First-principles data

Be2 S4 Se3 Zn5 in R3m, No. 160
functional: r²SCAN
m$_e$*: 0.23 mₑ

Mo2 Ru1 in Cmme, No. 67
functional: GGA-PBEsol
density of states within about 0.2 eV of the Fermi energy: 1.048 states/eV per atom
direction-averaged Drude plasma frequency: 6.522 eV
mean ρ$_0$ × λ over crystal directions: 6.546 10⁻¹⁶ Ω m²

rutile-type zirconium(IV) oxide
functional: r²SCAN
remark: without LO-TO splitting
highest optical phonon frequency at Γ: 778 1/cm
lab value: ZrO2 (monoclinic, P21/c): highest zone-centre phonon 757 cm⁻¹ (highest Raman-active mode, Raman spectroscopy)

Al3 Ga1 In2 N6 in P3m1, No. 156
functional: GGA-PBEsol
remark: doubtful
ε(0): 10.8

Al1 In5 P6 in P3m1, No. 156
functional: HSE
theoretical lowest direct band-gap energy E$_{dir}$: 1.723 eV

ordered SrMgSe$_{0.5}$S$_{1.5}$ in Pmm2, No. 25
functional: GGA-PBEsol
theoretical band gap: 1.92 eV

Ba2CoO3 in Immm
functional: r²SCAN
lowest zone-centre optic mode frequency (negative when imaginary): 89.04 1/cm

Be1 Te4 Zn3 in P$\bar{4}$3m, No. 215
functional: r²SCAN
one-third of the trace of the high-frequency dielectric tensor: 7.578
zero-frequency electronic refractive index (directional average): 2.753
Δn (n$_e$ − n$_o$): 0.000

Pt1 S2 Se2 Sn1 in P3m1, No. 156
functional: r2SCAN+D3(BJ)
calculated density: 6.659 g/cm³
average nearest-neighbor distance ⟨d$_{NN}$⟩: 2.530 Å
lattice parameter a: 3.683 Å
lattice parameter c: 11.38 Å
mean Sn-site bond distance (CN = 6): 2.625 Å

ordered RbIBr$_{0.5}$Cl$_{0.5}$ in Cm, No. 8
functional: B1WC
theoretical band gap: 3.00 eV

Cd1 Cs1 Na1 S2 in I$\bar{4}$m2, No. 119
functional: PET-OMat-S (machine-learned potential)
volume: 29.1 Å3/atom

Tl3VSeS3 in R3m
functional: vdW-DF2
maximum phonon frequency at Γ (simulation cell): 432.6 1/cm
enthalpy of mixing ΔH$_{mix}$ from the I$\bar{4}$3m end members Tl$_3$VS$_4$ and Tl$_3$VSe$_4$: -2.235 meV atom⁻¹

InHgF3 in Pm-3m
functional: DFT-LDA
lowest zone-centre optic mode frequency (negative when imaginary): -125.4 1/cm

Br2 Cl1 H1 Rb4 in P2/m, No. 10, uniaxial [001] strain of -3%
functional: GGA-PBEsol
remark: without LO-TO splitting
highest optical phonon frequency at Γ: 457 1/cm

AgCu in P4/mmm
functional: N12
Debye temperature from elastic constants: 268.1 K

ordered In$_{0.5}$Al$_{0.5}$As$_{0.5}$Sb$_{0.5}$ in P222$_1$, No. 17
functional: GAM
volume: 30.8 Å3/atom

B1 Ba1 F2 Ga1 O3 in P6$_3$/m, No. 176, lattice parameters set to BaAlBO$_3$F$_2$ values
functional: HSE06+BSE
binding energy E$_{bind}$ of the lowest momentum-direct exciton: 0.970 eV
589 nm refractive index with excitonic contributions included: 1.767

Li2 S2 Se2 Sn1 Zn1 in C2, No. 5
functional: r²SCAN
remark: doubtful
orientationally averaged effective hole mass (harmonic average): 0.649 mₑ

Hf2ZrS2TeSe3 in Cm
functional: PET-MAD-S 1.6 (machine-learned potential)
remark: doubtful: it includes the strain energy of another functional's geometry
E$_{form}$: -1.56 eV/atom

La1 Lu1 O6 Y2 in P3m1, No. 156
functional: r2SCAN+D3(BJ)
remark: without LO-TO splitting
highest optical phonon frequency at Γ: 560 1/cm

ordered MgGe$_2$TeS$_{0.5}$Se$_{1.5}$ in Cm, No. 8
functional: HSEsol
theoretical lowest direct band-gap energy E$_{dir}$: 0.604 eV

Ag1 Ca1 Pd1 Zn1 in R3m, No. 160
functional: GGA-PBEsol
C$_{13}$: 28.39 GPa
C$_{33}$: 58.43 GPa
C$_{44}$: 20.15 GPa
direction-averaged Drude plasma frequency: 6.254 eV
intraband plasma frequency ω$_p$ (E ∥ ab): 6.847 eV
intraband plasma energy for polarisation parallel to the c axis: 4.858 eV

L21 TaFe$_2$Al, under biaxial strain of +2.4% in the (110) plane
functional: HSE12s
theoretical band gap: 1.47 eV

Ga2 Hg1 S2 Se2 in C2, No. 5, [100]–[010] shear strain: +1.5%
functional: GGA-PBEsol
remark: doubtful
ε(0): 12.5